DFT results

According to CHGNet 0.3.0 (machine-learned potential), CO2 (space group P3121) has a ΔE relative to P41212 of 88.20 meV atom⁻¹.

At the DFT (PBE) level, F2Sn (space group P4_12_12) (initial structure: P212121) shows a ΔE relative to P41212 of -0.01 meV atom⁻¹.

According to non-SCC DFTB (tight binding), O2Si (space group P6_222) has a ΔE relative to P41212 of 1.74 meV atom⁻¹.